DFT results

Formula  Case  Method  Remark  Stable charge state at the VBM of Al$_{0.25}$Ga$_{0.75}$N [e]  Charge state with the lowest formation energy for E$_{F}$ at the CBM of Al$_{0.25}$Ga$_{0.75}$N [e]
O_i at the SiO$_{2}$/Al$_{0.25}$Ga$_{0.75}$N interface for both polarities of Al$_{0.25}$Ga$_{0.75}$N  0.3 Å into the amorphous SiO2 from interface 2, the N face, (000-1), of Al0.25Ga0.75N against SiO2, bonded to 1 Ga + 1 O + 1 Si at charge +2, bonded to 1 Ga + 1 Si at charge -2  HISS  one site in one model; shallow levels aren't counted; the defect moves or rebonds away from this site; its depth differs with its charge  2  -2
near-interface N dangling bond with two Si back bonds for Si$_{3}$N$_{4}$ on polar-oriented Al$_{0.25}$Ga$_{0.75}$N  5.4 Å into the amorphous Si3N4 from interface 1, the metal face, (0001), of Al0.25Ga0.75N against Si3N4  HSE06  one site in one model; shallow levels aren't counted  1  -1